When CuAgGaAlTe4 (space group C2) is calculated with GGA-PBEsol, the ΔE_mix vs. I-42m Cu2GaAlTe4 and I-42m Ag2GaAlTe4 is 1.166 meV/atom.